Calculated properties

compound  space group  system  theory  result
Ti4C2AsSe  P-6m2  -  GGA-PBEsol  electronic density of states near the Fermi level (within about 0.4 eV) 0.464 states/eV per atom
orthorhombic AlIn2Sb3  Pmmn  neutral F interstitial (F_i), 24-atom cell  r²SCAN  electronic density of states near the Fermi level (within about 0.4 eV) 0.317 states/eV per atom
YAlSn2  P4/mmm  neutral H interstitial, 32-atom cell  HSE06  electronic density of states near the Fermi level (within about 0.4 eV) 0.376 states/eV per atom
orthorhombic Ti5Si  Cmmm  -  LDA  electronic density of states near the Fermi level (within about 0.4 eV) 1.345 states/eV per atom
tetragonal Al2PtRu  P4/mmm  substitutional Au on the Pt site (Au_Pt), 1 in 8  r2SCAN+rVV10  electronic density of states near the Fermi level (within about 0.4 eV) 0.199 states/eV per atom
trigonal AlTa2Zr3C2  P3m1  neutral Zr-site vacancy (V_Zr) (site 2 of 3), 32-atom cell  r2SCAN+rVV10+SOC  electronic density of states near the Fermi level (within about 0.4 eV) 0.654 states/eV per atom
tetragonal ordered Hf0.5Zr0.25Ti0.25N  P4/mmm  substitutional Pb on the Zr site (Pb_Zr), 1 in 4  GGA-PBEsol  electronic density of states near the Fermi level (within about 0.4 eV) 0.342 states/eV per atom
orthorhombic Ir3B2  Fdd2  neutral Ir-site vacancy (V_Ir) (site 1 of 2), 30-atom cell  GGA-PBEsol  electronic density of states near the Fermi level (within about 0.4 eV) 0.539 states/eV per atom
trigonal Mo6Nb2CN7  P3m1  -  GGA-PBEsol  electronic density of states near the Fermi level (within about 0.4 eV) 0.325 states/eV per atom
tetragonal Mo2CeCSi2  P4/mmm  substitutional Al on the Si site (Al_Si), 1 in 8  r²SCAN  electronic density of states near the Fermi level (within about 0.4 eV) 1.174 states/eV per atom
Fe6Co2Pd3Ni  P4mm  Cu substituting for Co (site 2 of 2), 12.5% Cu  r²SCAN  electronic density of states near the Fermi level (within about 0.4 eV) 0.607 states/eV per atom; spin polarization around the Fermi energy -58.27 %; net spin magnetisation per cell 90.55 μB; largest atomic spin magnetic moment 3.155 μB
orthorhombic GaNb3C  Cmcm  -  rMS-RPBEl  electronic density of states near the Fermi level (within about 0.4 eV) 0.437 states/eV per atom